Computed values

Task: estimate the result of a mean-field microkinetic model on optB88-vdW//rev-vdW-DF2 (worse than guessing on published processes) for thermal atomic layer deposition of copper on Cu(111) from copper acetylacetonate (Cu(acac)2) and O3 (doses: 10 Pa for 2 s then 100 Pa for 10 s, with 5 s purges, acac: acetylacetonate) (remark: this model missed its lab check; the growth of metal is probably false, as such processes give oxides; the precursor already loosens a ligand as it lands; the model has no sink for the precursor's carbon, so any that stays limits growth; saturation is unsure, as dense layers rebuild the surface; unlimited, CVD-like growth from an endless supply of gas, with solid C favoured).
Answer: net Cu growth per cycle at 400 °C 100 atoms/nm²